At the r²SCAN level, C4 Ho4 Ni13 (space group Cmmm) shows a mean Bader basin volume V_Bader of Ho of 14.7 Å3, a mean Bader basin volume V_Bader of Ni of 12.8 Å3 and a mean Bader basin volume V_Bader of C of 9.3 Å3.

According to HSE, Pa1 S8 Tl3 Tm3 (space group R-3m) (remark: 4f levels left out) has a calculated smallest direct gap of 1.78 eV.